bare Ru(0001), tetrakis(dimethylamido)hafnium adsorbed on a full inhibitor layer of iodoethane (bound by EtI → C2H4* + I* + ½ H2; 2.5 per nm²), 1.57 nm² cell by transition-state theory on r²SCAN+rVV10 (remark: not checked against measurements; with estimated vibrations) => Arrhenius activation energy Ea,des for desorption of the intact molecule, T = 250 °C 0.89 eV, log10(A_des / s⁻¹) for molecular desorption at 250 °C 19.1, log10 of the first-order rate constant for molecular desorption in s⁻¹ at 150 °C 8.4, log10 of the first-order rate constant for molecular desorption in s⁻¹ at 250 °C 10.5, log10 of the first-order rate constant for molecular desorption in s⁻¹ at 350 °C 11.8
α-cristobalite SiO2(101) with 4.9 NH2 per nm², butanethiol adsorbed, 1.63 nm² cell by transition-state theory on r²SCAN+rVV10 (remark: not checked against measurements; the slab has a lower form; the surface is metastable, as it has a lower form) => Arrhenius activation energy Ea,des for desorption of the intact molecule, T = 250 °C 0.54 eV, log10(A_des / s⁻¹) for molecular desorption at 250 °C 17.1, log10 of the first-order rate constant for molecular desorption in s⁻¹ at 150 °C 10.6, log10 of the first-order rate constant for molecular desorption in s⁻¹ at 250 °C 11.8, log10 of the first-order rate constant for molecular desorption in s⁻¹ at 350 °C 12.7